{"compound": "rhombohedral PbSnPo2", "space_group": "R-3m, rhombohedral", "method": "HSE06 with spin-orbit coupling", "calculated band-gap energy [eV]": 0.06}